First-principles data

[optB86b-vdW] bilayer of H-MoSTe (Te-Mo-S from the bottom) on H-MoSTe (S-Mo-Te from the bottom) sliding from AbA BcB to AbA CaC stacking, stacking notation starts at the bottom, capitals mark anions (remark: the same calculation in r2SCAN+rVV10 missed its lab check; sensitive to the choice of valence shells): shear domain wall width (Frenkel-Kontorova model) = 4.08 nm